Calculated properties

1. tetragonal CoFe2Ni [P4/mmm]: rVV10 calculated VBM–CBM gap 0.00 eV
2. tetragonal C2Cd2Co3Ni3 [P4mm]: DFT-LDA magnetic moment per atom 0.00 Bohr magnetons per atom